Simulation summary

When CdSe (P63mc) is measured, the electronic permittivity is 6.1. At the DFT-r2SCAN level, zinc-blende CdSe shows an optical permittivity ε_opt of 6.56, a lowest zone-centre optical mode frequency of 163 cm⁻¹ and a phonon ω_max of 202 cm⁻¹.

According to DFT-PBE, SrNiPbSn (space group Cmcm, #63) has a theoretical density of 7.51 g/cm^3, a decomposition energy (negative if stable) of 28 meV atom⁻¹, a cohesive energy of the solid of 3.51 eV per atom and a DOS(EF) of 0.58 per eV per atom.

At the DFT-r2SCAN level, Mn8Al3B6 (space group Cmmm, #65) shows a theoretical density of 5.66 g/cm^3, a decomposition energy (negative if stable) of 31 meV atom⁻¹, a cohesive energy of the solid of 4.72 eV per atom and a DOS(EF) of 0.39 per eV per atom.

At the r2SCAN+rVV10 level, SrZnOS (space group P6_3mc, #186) shows a computed band gap of 3.11 eV.

At the DFT-r2SCAN level, pyrochlore TlTaO3 shows a formation energy per atom of -2.48 eV per atom.

According to r2SCAN+rVV10, Hg2UO4 (space group R-3m, #166) has a net magnetization of 0.00 μ_B/atom.

According to r2SCAN+rVV10, Ba2ZrTe4 (space group Pbam, #55) has a formation energy per atom of -1.59 eV per atom.

At the DFT-HSE06 level, KSmCu2As2 (space group P-3m1, #164) (remark: 4f levels left out) shows a computed band gap of 0.00 eV.

According to r2SCAN, from the elastic constants, Sr3Mg3CuHg2 (space group P-62m, #189) has a longitudinal sound velocity vl (polycrystalline average) of 3.00 km/s, a polycrystalline shear wave velocity vs of 1.36 km/s and a ΘD (elastic) of 146 K.

At the DFT-r2SCAN level, Lu4Pt3 (space group P4/mmm, #123) shows a formation energy per atom of -1.15 eV per atom.

According to DFT-r2SCAN, NiHfS2 (space group P2_1/m, #11) has a net magnetization of 0.00 μ_B/atom.

According to DFT-r2SCAN, NaCl-type SnAs has an Allen-Dynes logarithmic average frequency ωln calculated with the r2SCAN functional of 13.6 meV, a r2SCAN London penetration depth λL in the clean limit of 28 nm, a ξ0 (clean limit, r2SCAN) of 827 nm, a superconducting gap variation over the Fermi surface (r2SCAN) of 27 % and a λ⟨ω²⟩ (r2SCAN) of 115 meV².

According to DFT-HSE06, Zn2SCl2 (space group I-4m2, #119) has a computed min. direct gap of 4.45 eV.

At the r2SCAN+rVV10 level, SrZn2Ge2 (space group I4/mmm) shows a formation energy per atom of -0.43 eV per atom.

At the DFT-PBE level, Ca2Pt2Ge (space group Immm) shows a formation energy per atom of -0.92 eV per atom.

At the DFT-r2SCAN level, Ca3Cu2N3 (space group I4/mmm, #139) (remark: the magnetic order is undecided) shows a net magnetization of 0.06 μ_B/atom.